Task: estimate the PBEsol on r2SCAN+rVV10 geometries result for a free-standing (-101) film of 8 cation layers cut from monoclinic (P21/c) ZrO2 (in-plane lattice relaxed, with areas as cut, bare) (remark: not checked against measurements).
Answer: surface energy (mean of both faces) 1.30 J/m2, energy relative to the bulk monoclinic (P21/c) phase 358.6 meV per cation and magnitude of the difference between its faces' vacuum levels 0.01 eV